Computed values

When a Zn atom (bonded to 4 O; 3.57 Å from the defect) at an O vacancy holding one H (charge +1; as H on metal; the missing O was bonded to 2 Ga and 1 Zn; nearest metals Ga at 1.9 Å, Zn at 2.7 Å, Ga at 3.1 Å, Zn at 3.2 Å and Ga at 3.3 Å) in amorphous InGaZnO4 of low density (5.24 g/cm³) is calculated with r²SCAN (remark: such values missed their lab check; a learned potential made the glass), the quadrupole coupling C_Q of ⁶⁷Zn is 23.3 MHz and the field-gradient asymmetry η is 0.86.
When W (Im-3m) (in uniaxial strain normal to (100), lateral lattice held) is calculated with r²SCAN (remark: past the first instability in r2SCAN), the strain energy (at 36% tensile strain) is 1579.6 meV/atom.